DFT results

When an isolated V⁰–Hf⁰ atom pair (head-on impact, CM-frame energies, lowest electronic state obtained) is calculated with scalar-relativistic PBE0 (remark: not checked against measurements; lacks spin-orbit coupling, which matters here), the internuclear separation at closest approach for E = 1 eV is 1.700 Å, the internuclear separation at closest approach for E = 3 eV is 1.616 Å, the internuclear separation at closest approach for E = 10 eV is 1.465 Å, the internuclear separation at closest approach for E = 30 eV is 1.277 Å and the internuclear separation at closest approach for E = 100 eV is 1.043 Å.

We ran scalar-relativistic Hartree-Fock on an isolated Mg⁰–Ar⁰ atom pair (head-on impact, CM-frame energies, lowest electronic state obtained) (remark: not checked against measurements) and found that its internuclear separation at closest approach for E = 1000 eV is 0.4103 Å and its internuclear separation at closest approach for E = 3000 eV is 0.247 Å.

We ran scalar-relativistic r²SCAN on an isolated Co⁰–Au⁰ atom pair (head-on impact, CM-frame energies, lowest electronic state obtained) (remark: not checked against measurements) and found that its internuclear separation at closest approach for E = 300 eV is 0.872 Å, its internuclear separation at closest approach for E = 1000 eV is 0.654 Å and its internuclear separation at closest approach for E = 3000 eV is 0.4783 Å.

When an isolated pair of neutral Al and Kr atoms (lowest electronic state found, head-on collision, by centre-of-mass energy) is calculated with scalar-relativistic LDA (remark: not checked against measurements), the internuclear separation at closest approach for E = 1 eV is 2.223 Å, the internuclear separation at closest approach for E = 3 eV is 1.938 Å, the internuclear separation at closest approach for E = 10 eV is 1.613 Å, the internuclear separation at closest approach for E = 30 eV is 1.320 Å, the internuclear separation at closest approach for E = 100 eV is 0.988 Å and the internuclear separation at closest approach for E = 300 eV is 0.719 Å.

We ran scalar-relativistic LDA on an isolated Ne⁰–Co⁰ atom pair (head-on impact, CM-frame energies, lowest electronic state obtained) (remark: not checked against measurements) and found that its internuclear separation at closest approach for E = 1 eV is 1.720 Å, its internuclear separation at closest approach for E = 3 eV is 1.491 Å, its internuclear separation at closest approach for E = 10 eV is 1.265 Å, its internuclear separation at closest approach for E = 30 eV is 1.055 Å, its internuclear separation at closest approach for E = 100 eV is 0.811 Å and its internuclear separation at closest approach for E = 300 eV is 0.591 Å.

When an isolated Sn⁰–Lu⁰ atom pair (head-on impact, CM-frame energies, lowest electronic state obtained) is calculated with scalar-relativistic LDA (remark: not checked against measurements), the internuclear separation at closest approach for E = 1000 eV is 0.730 Å and the internuclear separation at closest approach for E = 3000 eV is 0.538 Å.

When an isolated pair of neutral Cu and In atoms (lowest electronic state found, head-on collision, by centre-of-mass energy) is calculated with scalar-relativistic Hartree-Fock (remark: not checked against measurements), the internuclear separation at closest approach for E = 1 eV is 2.124 Å, the internuclear separation at closest approach for E = 3 eV is 1.910 Å, the internuclear separation at closest approach for E = 10 eV is 1.630 Å, the internuclear separation at closest approach for E = 30 eV is 1.376 Å, the internuclear separation at closest approach for E = 100 eV is 1.108 Å and the internuclear separation at closest approach for E = 300 eV is 0.863 Å.

We ran scalar-relativistic r²SCAN on an isolated Zn⁰–Tl⁰ atom pair (head-on impact, CM-frame energies, lowest electronic state obtained) (remark: not checked against measurements; lacks spin-orbit coupling, which matters here) and found that its internuclear separation at closest approach for E = 1 eV is 2.133 Å, its internuclear separation at closest approach for E = 3 eV is 1.942 Å, its internuclear separation at closest approach for E = 10 eV is 1.684 Å, its internuclear separation at closest approach for E = 30 eV is 1.432 Å and its internuclear separation at closest approach for E = 100 eV is 1.157 Å.

We ran scalar-relativistic LDA on an isolated S⁰–Ge⁰ atom pair (head-on impact, CM-frame energies, lowest electronic state obtained) (remark: not checked against measurements) and found that its internuclear separation at closest approach for E = 1000 eV is 0.501 Å and its internuclear separation at closest approach for E = 3000 eV is 0.3313 Å.

When an isolated Li⁰–As⁰ atom pair (head-on impact, CM-frame energies, lowest electronic state obtained) is calculated with scalar-relativistic r²SCAN (remark: not checked against measurements), the internuclear separation at closest approach for E = 1 eV is 1.676 Å, the internuclear separation at closest approach for E = 3 eV is 1.517 Å, the internuclear separation at closest approach for E = 10 eV is 1.209 Å, the internuclear separation at closest approach for E = 30 eV is 0.915 Å, the internuclear separation at closest approach for E = 100 eV is 0.659 Å and the internuclear separation at closest approach for E = 300 eV is 0.4577 Å.

When an isolated Cr⁰–Rb⁰ atom pair (head-on impact, CM-frame energies, lowest electronic state obtained) is calculated with scalar-relativistic Hartree-Fock (remark: not checked against measurements), the internuclear separation at closest approach for E = 1 eV is 2.624 Å, the internuclear separation at closest approach for E = 3 eV is 2.147 Å, the internuclear separation at closest approach for E = 10 eV is 1.718 Å, the internuclear separation at closest approach for E = 30 eV is 1.388 Å, the internuclear separation at closest approach for E = 100 eV is 1.065 Å and the internuclear separation at closest approach for E = 300 eV is 0.813 Å.

We ran scalar-relativistic ωB97M-V on an isolated pair of neutral C and Os atoms (lowest electronic state found, head-on collision, by centre-of-mass energy) (remark: not checked against measurements) and found that its internuclear separation at closest approach for E = 300 eV is 0.643 Å, its internuclear separation at closest approach for E = 1000 eV is 0.4426 Å and its internuclear separation at closest approach for E = 3000 eV is 0.2949 Å.